First-principles data

The etch step (*O)3Si(OH) + HF(g) → (*O)2SiF(OH) + *OH (HF breaking the Si-O back bond) on a-SiO₂, surface OH number density = 4.1 per nm² (at one SiO₄ unit with initial-state Si–O distances of 1.60, 1.63, 1.64 and 1.64 Å, lateral cell area 1.45 nm²) was studied in ωB97M-V//r²SCAN+rVV10 with a CCSD(T) cluster correction (remark: not checked against measurements; one patch of a glass that a learned potential made; one site of one small amorphous model; the surface is metastable, as it has a lower form), where its E_ads before reaction (negative = bound) equals -0.57 eV and its product energy with respect to the separated reactants equals -1.09 eV.

The reaction SiH2Cl2(g) → SiH2Cl* + Cl* (dissociative adsorption; the two halves go to the two atoms of one dimer) at whichever two nearby dimer atoms give the lowest path (bare Si and bare Si) on clean Si(001)-2x1 (A = 2.36 nm² per surface cell) was studied in rev-vdW-DF2//r²SCAN+rVV10 (remark: not checked against measurements), where its E_ads before reaction (negative = bound) equals -0.43 eV, its E_rxn (product vs. separated reactants) equals -2.15 eV and its product energy referenced to the separated reactants, at the energetically preferred site found equals -2.20 eV.